DFT results

the HfTiMoNi (110) surface (F4̄3m, no. 216) (film 8.8 angstroms in thickness) was studied in r2SCAN, where its E_surf equals 2.3 J m⁻².
Ga at the Sn position (Ga_Sn) (site 1 of 2) in SnGe₃Si (R3m, no. 160) (1 in every 6 substituted) was studied in HSEsol, where its density of states N(E) averaged over approximately EF ± 0.4 eV equals 0.078 states/eV per atom.
A neutral Cu-on-Y antisite (Cu_Y) in YCu₄P₂ (P4₂/mnm, no. 136) (simulation box of 28 atoms) was studied in r2SCAN, where its average displacement of first-nearest-neighbor atoms away from the defect site equals -0.006 Å and its largest atomic shift in the host crystal equals 0.112 Å.
La₂Ni₄AgP₃ (P4̄m2, no. 115) was studied in BEEF-vdW, where its density of states N(E) averaged over approximately EF ± 0.4 eV equals 0.567 states/eV per atom.
the Pt₂PdSi₄ (101̄1) surface (R3̄m, no. 166) (film 9.9 angstroms in thickness) was studied in HSE06, where its electron work function equals 5.0 eV.
Within HSE06, a neutral W-on-Pt antisite (site 1 of 2) in WMo5Ir4Pt2 (Pmm2) (48-atom cell) is found to have a density of states N(E) averaged over approximately EF ± 0.4 eV of 0.525 states/eV per atom.
La₂Ir₃CuAl₄ (C222, no. 21) was studied in rev-vdW-DF2, where its density of states N(E) averaged over approximately EF ± 0.4 eV equals 0.674 states/eV per atom.
Fe₅Sb₂As₂ (Imm2, no. 44) was studied in r2SCAN, where its volume equals 16 A^3/atom.
the Cu₂CdGeSe₄ (110) surface (Pmn2₁, no. 31) (film 10.4 angstroms in thickness) was studied in r2SCAN, where its ionization potential (IP) equals 5.0 eV.
Be at the Si position (Be_Si) in B20 CoSi (dopant: Be, 12.5%) was studied in HSE06 (remark: doubtful), where its calculated energy gap between occupied and unoccupied states equals 0.000 eV, its total spin magnetic moment of the cell equals 2 μB and its max. atomic spin moment ms equals 1.219 μB.
Within r2SCAN+D3(BJ), Pb₄O₇Br (C2/m, no. 12) (distant dopant pair) (remark: doubtful: it includes the strain energy of another functional's geometry) is found to have an energy change ΔE on forming the pair from isolated defects of -0.155 eV.
Within HSE06, Cu at the Ni position (Cu_Ni) (site 3 of 3) in NbNi₇ (P6̄m2, no. 187) (1 in every 21 substituted) is found to have a substitution energy E_sub of 0.1 eV.
A (010)-oriented film of MgSiPAs (~8 Å slab cut parallel to the {110} planes of the tetragonal parent structure) was studied in PBEsol, where its unit-cell parameter a equals 6.556 Å, its b-axis lattice constant equals 6.653 Å, its mean NN distance equals 2.339 Å and its height difference Δz between the highest and lowest atoms equals 7.069 Å.
the Ti₂InN MAX phase (112̄0) surface (film 4.6 angstroms in thickness) was studied in r2SCAN+SOC, where its density of states N(E) averaged over approximately EF ± 0.2 eV equals 0.430 states/eV per atom.
Within r2SCAN, ZrPdSi (P6̄2m, no. 189) is found to have a unit-cell parameter a of 6.640 Å, a c-axis lattice parameter of 3.884 Å, a density of 7.583 g/cm³, a mean NN distance of 2.601 Å and a shortest interatomic distance d_min of 2.519 Å.
Sb at the Te position (Sb_Te) in Ag₂Al₂Se₃Te (C2, no. 5) (1 in every 4 substituted) was studied in PET-OMat-S+D3(BJ) (machine-learned potential), where its substitution energy E_sub equals 1.4 eV.
A neutral Fe-on-Cr antisite in Fe2CrCSn (P4/mmm) (30-atom cell) was studied in PBEsol (remark: doubtful), where its density of states N(E) averaged over approximately EF ± 0.4 eV equals 0.958 states/eV per atom, its spin polarization ratio near the Fermi energy equals -15.75 %, its total spin magnetic moment of the cell equals 13.06 μB and its max. atomic spin moment ms equals 1.103 μB.
the InGaSSe (100) surface (Pmn2₁, no. 31) (film 9.7 angstroms in thickness) was studied in LDA, where its ionization potential (IP) equals 5.8 eV.
The (001) surface of ZnVO3 (P-1) (5.0 Å film) was studied in HSE06, where its max. atomic spin moment ms equals 0.787 μB.
Within r2SCAN, a neutral Al-on-Sb antisite (next to 1 Al and 3 Ga) in Ga4Al3Sb7 (R3) (28-atom cell) is found to have an average displacement of first-nearest-neighbor atoms away from the defect site of -0.120 Å and a largest atomic shift in the host crystal of 0.143 Å.
Within PBEsol, RuPt2NiAl4 (I4/mmm) is found to have a density of states N(E) averaged over approximately EF ± 0.4 eV of 0.334 states/eV per atom.
Within PET-OMat-S (machine-learned potential), Zr4Ag (I4/mmm) is found to have a volume of 22 A^3/atom.
A neutral Cu vacancy in Cu2HgSnSe2Te2 (Fmm2) (32-atom cell) was studied in r2SCAN, where its density of states N(E) averaged over approximately EF ± 0.4 eV equals 0.332 states/eV per atom.
A neutral Zr-on-Hf antisite (site 2 of 4) in Hf4ZrSSe9 (P3m1) (45-atom cell) was studied in HSE06+D3(BJ), where its calculated max. energy gap near EF equals 1.096 eV and its calculated energy gap between occupied and unoccupied states equals 1.096 eV.
Within HSE06, the V₃Ru₄Ni (100) surface (I4/mmm, no. 139) (film 6.3 angstroms in thickness) (remark: doubtful: it includes the strain energy of another functional's geometry) is found to have an E_surf of 3.0 J m⁻².
Within HISS, a neutral Hf vacancy (Vac_Hf) (next to 3 Hf, 1 Mo and 12 V) in Hf₃V₈Mo (Cm, no. 8) (simulation box of 36 atoms) is found to have a density of states N(E) averaged over approximately EF ± 0.4 eV of 0.792 states/eV per atom.
Within PBEsol, a neutral In vacancy (V_In) (site 2 of 6) in In₆GaAlN₈ (Cm, no. 8) (32-atom supercell, referenced to the pure elements) is found to have a formation enthalpy of 6.2 eV.
The (110) surface of CaPtPdIn (F-43m) (9.4 Å film) was studied in rev-vdW-DF2, where its density of states N(E) averaged over approximately EF ± 0.2 eV equals 0.347 states/eV per atom.
Within r2SCAN, a (100)-oriented film of Ba₂Ag (thickness ~12 Å, Zn replacing the outermost Ag atoms) is found to have an electron work function of 2.7 eV.
Within r2SCAN+rVV10, Ru at the Co position (Ru_Co) in L21 Co₂FeAl (dopant: Ru, 25%) is found to have a density of states N(E) averaged over approximately EF ± 0.4 eV of 0.436 states/eV per atom, a spin polarization ratio near the Fermi energy of -12.56 %, a total spin magnetic moment of the cell of 9.381 μB and a max. atomic spin moment ms of 2.955 μB.
Within HISS, Bi at the Ta position (Bi_Ta) in MAX-phase Ta₂GaC (1 in every 16 substituted) is found to have a density of states N(E) averaged over approximately EF ± 0.4 eV of 0.266 states/eV per atom.
Within rVV10, Fe at the In position (Fe_In) (3-fold site) in In₃Se₄ (R3̄m, no. 166) (1 in every 12 substituted) is found to have a density of states N(E) averaged over approximately EF ± 0.4 eV of 0.283 states/eV per atom, a spin polarization ratio near the Fermi energy of -31.23 %, a total spin magnetic moment of the cell of 3.887 μB and a max. atomic spin moment ms of 3.269 μB.